## a-Ta₂O₅ with a surface OH coverage of 4.7 per nm², reaction O-H* + Ru(dmbd)(CO)3 → O-Ru(CO)3(dmbd·H)* (Ru(dmbd)(CO)3 = tricarbonyl(2,3-dimethylbutadiene)ruthenium), 1.27 nm² of surface per supercell
ωB97M-V//r2SCAN+rVV10 results
remark: not checked against measurements; one patch of a glass that a learned potential made; the slab has a lower form
adsorbed-product state energy with respect to the isolated reactants (with annealing of the surface): -1.27 eV

## amorphous In-Ga-Zn oxide (In:Ga:Zn = 2:3:1), In atom (bonded to 6 O at 2.07 to 2.53 Å), defect-free, quenched sample 1
r2SCAN with semicore states results
remark: such values missed their lab check, which had only other elements; a learned potential made the glass
QCC C_Q for In-115: -197 MHz

## water-solvated SiH₂(SiH₃)-Br, reactant state, dash marks the bond to be attacked
B3LYP-D4/C-PCM results
Si–Br distance to the leaving group: 2.280 Å

## Cl on S's site beside a vacancy of S in the same plane in free-standing monolayer 2H-WS2
dielectric-dependent range-separated hybrid r2SCAN results
thermodynamically stable charge state with the Fermi level at mid-gap: 0.00 e
highest stable charge state: 1 e
q_min (stable charge states): -1 e

## homoepitaxial Pt adatom on Pt(100)
PBEsol results
remark: the same calculation in r2SCAN+rVV10 missed its lab check on barriers
surface migration energy by the hopping mechanism, easiest direction: 1.169 eV
exchange diffusion barrier with a surface atom: 0.460 eV

## gas-phase dissociative electron attachment e⁻ + Mo(NtBu) → Mo + NtBu⁻
PBE0-D3(BJ)//ωB97X-D3(BJ) results
remark: not checked against measurements; a ground state's spin is unsure
minimum energy thermochemically required for the reaction at 0 K: 2.77 eV

## gas-phase dissociative electron attachment e⁻ + Hf(NMe2)(OH)3 → Hf(NMe2)(OH)2 + OH⁻
B2GP-PLYP-D3(BJ)//ωB97X-D3(BJ) results
remark: not checked against measurements
minimum energy thermochemically required for the reaction at 0 K: 3.91 eV

## P4mm BaTiO₃(001) slab between two SrO-terminated SrRuO₃(001) electrodes held at the same potential, 17 cation-containing layers, TiO₂ facing the electrodes, film at -2.2% equibiaxial strain, cubic SrRuO₃ perovskite strained into registry with it, atomically abrupt, monodomain
RPBE on r2SCAN+rVV10 geometries results
remark: not checked against measurements; sensitive to spin; a band edge is near the Fermi level in r2SCAN+rVV10, so carriers may spill into the film
out-of-plane electric field Ez inside the film (negative if antiparallel to P): -3.5 MV/cm